Computed values

Formula & Symmetry & Case & Functional & Result \\
\hline
MoCo$_2$B$_4$ & - & (001)-oriented slab, thickness ~12 Å, Mn replacing the outermost Co atoms & DFT (PBEsol) & mean distance to the nearest neighbour 1.936 Å; height between the outermost atoms 10.76 Å; distance from a replaced site to the nearest atom of the rest of the film 2.022 Å \\
NiAuSn$_8$(010) & C222 & thickness t = 17.5 Å & DFT (PBE) & mean distance to the nearest neighbour 2.736 Å; distance between the film's outermost nuclei 14.42 Å; shortest distance between two atoms 2.666 Å \\